First-principles data

formula; symmetry; case; method; result
rhombohedral Hf2PSe2; R-3m, rhombohedral; Mo dopant on a Hf site, 1 of 14 replaced; r2SCAN+D3(BJ); density of states N(E) averaged over approximately EF ± 0.4 eV 0.255 states/eV per atom
LaAuSi; P-6m2; K substituting for La, 1 in 8; r2SCAN; density of states N(E) averaged over approximately EF ± 0.4 eV 0.541 states/eV per atom
orthorhombic Sr2Ir4InGe3; C222, orthorhombic; Si dopant on a Ge site (4-fold site), 1 of 9 replaced; r2SCAN; density of states N(E) averaged over approximately EF ± 0.4 eV 0.411 states/eV per atom
cubic MnAuCuAl; F-43m, cubic; neutral Al-site vacancy, 32 atoms per supercell; mTASK; "density of states N(E) averaged over approximately EF ± 0.4 eV 0.295 states/eV per atom; spin polarisation of the electronic states near the Fermi level -17.21 %; total spin magnetic moment of the cell 34.88 Bohr magnetons; maximum site-projected spin moment 4.394 Bohr magnetons"
tetragonal Hf4CuSi; P4/mcc, tetragonal; Y dopant on a Hf site, 1 of 16 replaced; PBEsol; density of states N(E) averaged over approximately EF ± 0.4 eV 0.967 states/eV per atom
cubic uranium arsenide (UAs); Fm-3m, cubic; La dopant on a U site, 1 of 16 replaced; rVV10; "density of states N(E) averaged over approximately EF ± 0.4 eV 2.447 states/eV per atom; spin polarisation of the electronic states near the Fermi level 76.62 %; total spin magnetic moment of the cell 37.89 Bohr magnetons; maximum site-projected spin moment 2.174 Bohr magnetons"
cubic CrAl7; Fm-3m, cubic; -; MS1; "density of states N(E) averaged over approximately EF ± 0.4 eV 0.399 states/eV per atom; spin polarisation of the electronic states near the Fermi level 3.67 %; maximum site-projected spin moment 3.325 Bohr magnetons"
trigonal La3Al4Si6; P-3m1, trigonal; -; r2SCAN; density of states N(E) averaged over approximately EF ± 0.4 eV 0.329 states/eV per atom
tetragonal Co8Pd; I4/mmm, tetragonal; Fe dopant on a Co site (next to 10 Co and 2 Pd), 1 of 24 replaced; r2SCAN; "density of states N(E) averaged over approximately EF ± 0.4 eV 0.782 states/eV per atom; spin polarisation of the electronic states near the Fermi level -69.37 %; total spin magnetic moment of the cell 45.88 Bohr magnetons; maximum site-projected spin moment 2.920 Bohr magnetons"
tetragonal NbV5Mo2; I4/mmm, tetragonal; -; MVS; density of states N(E) averaged over approximately EF ± 0.4 eV 1.290 states/eV per atom
hexagonal Ni10Sn3; P63/m, hexagonal; -; HSE06; density of states N(E) averaged over approximately EF ± 0.4 eV 0.625 states/eV per atom
monoclinic W3VS5Se3; Pm, monoclinic; neutral W-site vacancy (site 3 of 3), 24 atoms per supercell; optB86b-vdW; density of states N(E) averaged over approximately EF ± 0.4 eV 0.420 states/eV per atom